Simulation summary

We ran r²SCAN on SnMo26 in Im-3m and found that its incompressibility is 265 GPa.

When Zn2CaSr2 in I4/mmm is calculated with r²SCAN, the incompressibility is 24 GPa.